Compound; Case; Theory; Remark; Result
PhSH adsorbed on amorphous SiO2 with 4.1 Si-CH3 per nm²; coverage 0.69 × 10¹⁴ cm⁻², molecular state; r²SCAN+rVV10; one small patch, and a learned potential made the glass; "substrate deformation energy E_def,sub 0.02 eV; adsorbate deformation energy 0.00 eV; adsorbate-surface interaction energy E_int at the adsorbed geometry -0.78 eV; non-local dispersion part of the adsorption energy -0.47 eV"
CHF3 on Si(110) whose top Si atoms each carry one H; coverage 0.80 × 10¹⁴ cm⁻², molecular state; r²SCAN+rVV10; -; "substrate deformation energy E_def,sub 0.00 eV; adsorbate deformation energy 0.00 eV; adsorbate-surface interaction energy E_int at the adsorbed geometry -0.16 eV; non-local dispersion part of the adsorption energy -0.10 eV; ΔZPE of adsorption 0.01 eV; highest normal-mode wavenumber of the adsorbate in the harmonic approximation 3091 cm-1"